{"formula": "TiVN₂", "sg": "Fd3̄m", "case": "(2 1 0) facet", "xc": "r2SCAN", "work function [eV]": 3.04}